Simulation summary

We ran hybrid DFT (HSE06) on NbLiO<sub>3</sub> (#99) and found that its computed band gap is 3.44 eV. Experimentally, NbLiO3 (R3c) has an optical gap of 3.8 eV (single crystal, onset of fundamental absorption, approximate).
We ran DFT (PBEsol) on LiAs<sub>3</sub>O<sub>8</sub> (#12) and found that its ΔE<sub>f</sub> is -1.30 eV per atom.
When ScCsGeBr<sub>6</sub> (#149) is calculated with DFT (PBEsol), the cell volume per atom is 37.9 Å³ per atom.
When Ga<sub>5</sub>ZnY (#123) is calculated with r²SCAN+SOC, the computed band gap is 0.00 eV.
When CrCo2Al (Fm-3m) (+2% biaxial strain in the (001) plane) is calculated with optB88-vdW, the D(E) averaged from about 0.2 eV below to about 0.2 eV above E<sub>F</sub> is 1.030 states/eV per atom, the mean magnitude of the group velocity on the Fermi surface is 1.217 10⁵ m/s, the spin polarization around the Fermi energy is 98.97 %, the largest on-site spin moment is 1.577 μB, the strain energy is 5.730 meV atom⁻¹ and the mean in-plane stress σ<sub>∥</sub> (positive = tensile) is 3.842 GPa.
When CaBa4Se3S2 (Cm) is calculated with DFT (r2SCAN), the hole effective mass (harmonic mean over directions) is 0.564 m0.
When CuLi<sub>2</sub>AsS<sub>4</sub> (#121) is calculated with hybrid DFT (HSE06), the lowest zone-centre optic mode frequency (negative when imaginary) is 87.98 cm⁻¹.
When Au<sub>2</sub>AsPSe<sub>8</sub> (#1) is calculated with PET-MAD-S 1.6+D3(BJ) (machine-learned potential) (remark: without LO-TO splitting), the top zone-centre optical mode is 454 cm⁻¹.
When Al<sub>3</sub>InN<sub>4</sub> (#38) (-2.4% uniaxial strain along [100], other dimensions held) is calculated with DFT (r2SCAN), the strain energy is 8.094 meV atom⁻¹ and the longitudinal stress in uniaxial tension (+) or compression (−) is -9.135 GPa.
When NiS<sub>2</sub> (#58) is calculated with DFT-LDA, the lowest zone-centre optic mode frequency (negative when imaginary) is 118.9 cm⁻¹.
We ran DFT (r2SCAN) on Zn<sub>3</sub>CdCaSe<sub>5</sub> (#44) and found that its cell volume per atom is 26.1 Å³ per atom.
We ran RPA@r²SCAN on TiMoS2Se2 (P-6m2) and found that its ΔE<sub>f</sub> is -1.04 eV per atom.
When CoV (#65) is calculated with DFT-LDA, the computed band gap is 0.00 eV.
When tetragonal YNbO4 (I41/a) is calculated with DFT (r2SCAN), the a-axis lattice constant is 5.198 Å, the c is 10.98 Å, the density is 5.502 g/cm3, the average nearest-neighbor distance ⟨d<sub>NN</sub>⟩ is 1.951 Å and the mean nearest-neighbour (NN) distance of yttrium for a coordination number of 8 is 2.357 Å. When YNbO4 (I41/a) is measured, a = 5.16, c = 10.89 Å (fergusonite-(Y), scheelite type) and the density is 5.7 g/cm³ (fergusonite, tetragonal, natural mineral).
We ran PET-MAD-S 1.6 (machine-learned potential) on GaN (#160) (+1.6% biaxial strain in the (0001) plane, other dimensions held) and found that its strain energy is 8.273 meV atom⁻¹ and its mean in-plane stress σ<sub>∥</sub> (positive = tensile) is 7.098 GPa.
We ran MS-B86bl on Ga<sub>2</sub>AlCd<sub>3</sub>Ir<sub>6</sub> (#65) and found that its D(E) averaged from about 0.4 eV below to about 0.4 eV above E<sub>F</sub> is 0.456 states/eV per atom.
When scheelite-type CaMoO4 (I41/a) (+1.5% uniaxial strain along [110]) is calculated with DFT (PBEsol), the strain energy is 0.849 meV atom⁻¹ and the longitudinal stress in uniaxial tension (+) or compression (−) is 1.410 GPa.
When SrGeCl (R-3m) is calculated with PET-MAD-S 1.6 (machine-learned potential), the ΔE<sub>f</sub> is -1.66 eV per atom.
We ran DFT-LDA on NiPd3O4 (Fmmm) and found that its computed band gap is 0.00 eV.
When AlBAs<sub>2</sub> (#115) is calculated with RS-DDH, the computed direct gap E<sub>g</sub>,dir is 1.269 eV.
When Sn<sub>2</sub>PtTi<sub>6</sub> (#189) is calculated with DFT (r2SCAN), the ΔE<sub>f</sub> is -0.49 eV per atom.
When YLuHgO2 (I4mm) is calculated with MACE-MPA-0 (machine-learned potential) (remark: doubtful: it relaxed to a cell whose proportions differ from the given one's by over 8%), the elastic stiffness c44 is 14.34 GPa, the Poisson's ratio from the Hill-averaged bulk and shear moduli is 0.301, the polycrystalline longitudinal sound velocity is 3.441 km/s, the transverse elastic wave velocity in the polycrystal is 1.837 km/s and the elastic-constant Debye temperature T<sub>D</sub> is 227.7 K.
We ran DFT (r2SCAN) on CuO (#131) (-1.6% uniaxial strain along [100]) and found that its D(E) averaged from about 0.2 eV below to about 0.2 eV above E<sub>F</sub> is 0.559 states/eV per atom, its mean magnitude of the group velocity on the Fermi surface is 2.927 10⁵ m/s, its strain energy is 1.511 meV atom⁻¹ and its longitudinal stress in uniaxial tension (+) or compression (−) is -2.780 GPa.
When ScAu4 (I4/m) is calculated with hybrid DFT (HSE06), the D(E) averaged from about 0.4 eV below to about 0.4 eV above E<sub>F</sub> is 0.226 states/eV per atom and the highest Γ-point phonon frequency of the simulation cell is 224.3 cm⁻¹.
When Be<sub>2</sub>Sn<sub>2</sub>SSe<sub>3</sub> (#156) is calculated with PET-OMAD-S (machine-learned potential), the ΔE<sub>f</sub> is -0.48 eV per atom.
We ran r²SCAN+D3(BJ) on Zr<sub>2</sub>PSe<sub>2</sub> (#12) and found that its cell volume per atom is 22.2 Å³ per atom.
We ran DFT (r2SCAN) on MoFe2InN (P4/mmm) and found that its density is 8.710 g/cm3, its average nearest-neighbor distance ⟨d<sub>NN</sub>⟩ is 2.154 Å, its a-axis lattice constant is 3.949 Å, its c is 4.114 Å and its average nearest-neighbor distance at the 12-coordinate In site is 2.832 Å.
We ran DFT (r2SCAN) on Al<sub>7</sub>Pd<sub>5</sub> (#107) and found that its cell volume per atom is 16.6 Å³ per atom.
When Ti3InN (Cmmm) is calculated with r²SCAN+D3(BJ), the D(E) averaged from about 0.2 eV below to about 0.2 eV above E<sub>F</sub> is 0.707 states/eV per atom.
We ran DFT (PBEsol) on ScAlO3 (R32) and found that its computed band gap is 4.41 eV.
We ran DD-RSH-CAM on Mg<sub>2</sub>NCl (#166) and found that its computed band gap is 4.51 eV.
When PtPdGe (#129) is calculated with DFT (PBEsol), the cell volume per atom is 15.6 Å³ per atom.